Simulation summary

Crystal	Space group	Functional	Remark	Result
monoclinic As2LiO7Sc	C2	r2SCAN meta-GGA	-	first-order pressure coefficient of the electronic gap 41.2 meV/GPa; computed dE_g/d ln V -3.87 eV; computed derivative of the smallest direct gap with respect to ln V -3.48 eV; bulk modulus 94.0 GPa
orthorhombic CuKS4Y2	Cmcm	r2SCAN meta-GGA	-	bulk modulus B 58 GPa
monoclinic Al2Mn	C2/c	r2SCAN meta-GGA	-	ρλ figure of merit along the worst transport axis 34.0 ×10⁻¹⁶ Ω m²
tetragonal Rh6VZr	P4/mmm	r2SCAN meta-GGA	-	reflectance at a wavelength of 450 nm 63 %; reflectance at a wavelength of 550 nm 68 %; reflectance at a wavelength of 633 nm 72 %; reflectance at a wavelength of 650 nm 72 %
Ca2SnS	R-3m	r²SCAN+rVV10	-	mean Ca Bader volume 14.3 Å^3; mean Sn Bader volume 46.3 Å^3; mean S Bader volume 32.1 Å^3
rhombohedral GaRu3Sc2	R-3m	r2SCAN meta-GGA	-	ε″ (interband, 3 eV) 17; ε″ (interband, 5 eV) 7.3
hexagonal CSeY2	P6_3/mmc	r²SCAN shifted to the HSE06 gap	-	long-wavelength index of refraction 3.30; high-frequency dielectric constant 10.9; real part of the complex refractive index at 589 nm 3.25; optical birefringence (λ → ∞) 0.330; birefringence at 589 nm 0.500; photon energy at which the direct absorption coefficient reaches 1 μm⁻¹ 1.01 eV
monoclinic AgBa8Pt2Rh	P2/m	r2SCAN meta-GGA	-	5p orbital population per Ba atom (occupied states) 6.0; centre of gravity of the occupied Ba 5p states with respect to the Fermi energy -14.16 eV; 4d orbital population per Rh atom (occupied states) 9.1; centre of gravity of the occupied Rh 4d states with respect to the Fermi energy -1.64 eV; 5d orbital population per Pt atom (occupied states) 9.5; centre of gravity of the occupied Pt 5d states with respect to the Fermi energy -2.88 eV
tetragonal CdRhZr4	P4/mmm	r2SCAN meta-GGA	-	lightness (L*) 81; CIELAB a* -1; color parameter b* 2; CIELAB chroma C* 2
triclinic C20H14BrClN2O2	P-1	r²SCAN+rVV10	-	CBM effective mass 46.00 m0
tetragonal In12Mg3Sn	P4/mmm	r2SCAN meta-GGA	metallic, and in good metals electrons carry most of the heat	B/G 6.88; longitudinal speed of sound 2.86 km s⁻¹; transverse speed of sound 1.00 km s⁻¹; average sound velocity 1.13 km s⁻¹; Debye temperature T_D 116 K; κ_ph,min 0.32 W m-1 K-1
orthorhombic RuSi2Y3	Pnma	r2SCAN meta-GGA	-	Y 4d partial density of states at the Fermi level per eV per Y atom 0.53; Ru 4d partial density of states at the Fermi level per eV per Ru atom 0.56; Si 3p partial density of states at the Fermi level per eV per Si atom 0.32